Computed values

crystal	space group	theory	hole effective mass (harmonic mean over directions) [m_0]
orthorhombic Al6AsSb5	#25	LDA	0.284
monoclinic Ge2HfO8Zr	#8	r2SCAN+rVV10	2.389